r2SCAN on r2SCAN+rVV10 geometries gives the adsorbed product of the step O-H* + TiCl4 → O-TiCl3* + HCl on hydroxyl-covered monoclinic HfO2(-111) with OH densities of 2.3 nm⁻² (terminal) and 2.3 nm⁻² (bridging) (0.76 nm⁻² coverage) (remark: the product may have lower forms) a shift of the vacuum level by the adsorbate (relative to the adsorbate-free surface) of 0.77 eV.
r2SCAN on r2SCAN+rVV10 geometries predicts that the adsorbed product of the step O-H* + MoO2Cl2 → O-MoO2Cl* + HCl on Si(100)-2×1 surface saturated with H–Si–Si–OH dimers, all oriented the same way within a row (0.85 nm⁻² coverage) (remark: the product may have lower forms) has a shift of the vacuum level by the adsorbate (relative to the adsorbate-free surface) of 0.42 eV.
r2SCAN on r2SCAN+rVV10 geometries gives reacted HNEt2 (turned into C4H12N (with H from the slab, with no bond to the surface)) on a-SiO2 (4.1 OH/nm²) (0.69 nm⁻² coverage) (remark: one small patch, and a learned potential made the glass; the surface is metastable, as it has a lower form; other products may be lower) a shift of the vacuum level by the adsorbate (relative to the adsorbate-free surface) of -0.67 eV.
r2SCAN on r2SCAN+rVV10 geometries predicts that intact adsorbed TiCl4 on a-Al2O3 (7.2 OH/nm²) (0.90 nm⁻² coverage) (remark: one small patch, and a learned potential made the glass; the surface is metastable, as it has a lower form) has a shift of the vacuum level by the adsorbate (relative to the adsorbate-free surface) of 0.71 eV.
r2SCAN on r2SCAN+rVV10 geometries predicts that the adsorbed product of the step N-H* + Si(nPr)Cl3 → N-Si(nPr)Cl2* + HCl on β-Si3N4(0001) surface with 6.0 NH2 and 6.0 NH groups per nm² (0.67 nm⁻² coverage) (remark: the product may have lower forms) has a shift of the vacuum level by the adsorbate (relative to the adsorbate-free surface) of 0.52 eV.
r2SCAN on r2SCAN+rVV10 geometries predicts that reacted benzotriazole (split into C6H4N3 (on Zr) and H (on O)) on hydroxylated monoclinic ZrO2(-111), with 4.5 bridging OH per nm² (coverage 0.75 per nm²) (remark: other products may be lower) has a shift of the vacuum level by the adsorbate (relative to the adsorbate-free surface) of -0.27 eV.
r2SCAN on r2SCAN+rVV10 geometries predicts that the adsorbed product of the step O-In(acac)2* + H2O → O-In(OH)(acac)* + Hacac (earlier: In(acac)3 binds at O-H and loses acac as Hacac) on a-InGaZnO4 (6.9 OH/nm²) (0.86 nm⁻² coverage) (remark: one small patch, and a learned potential made the glass; the surface is metastable, as it has a lower form; the product may have lower forms) has a shift of the vacuum level by the adsorbate (relative to the adsorbate-free surface) of 0.16 eV.
r2SCAN on r2SCAN+rVV10 geometries predicts that the adsorbed product of the step Si-H* + SiMe3(NMe2) → Si-SiMe3* + HNMe2 on Si0.5Ge0.5(100)-(2×1), with one H on each dimer atom (coverage 0.82 per nm²) (remark: one random arrangement of the alloy; the product may have lower forms) has a shift of the vacuum level by the adsorbate (relative to the adsorbate-free surface) of -0.29 eV.